[r2SCAN] TiZrSrBaO6 (F-43m, #216), +4.5% uniaxial deformation along [001]: E_strain = 20.27 meV per atom, applied uniaxial stress (σ > 0 for tension) = 10.23 GPa
[SevenNet-l3i5 (machine-learned potential)] alpha-bismuth sesquioxide (P21/c, #14), +4.5% (001) biaxial strain: E_strain = 15.09 meV per atom, average in-plane stress (tensile positive) = 2.672 GPa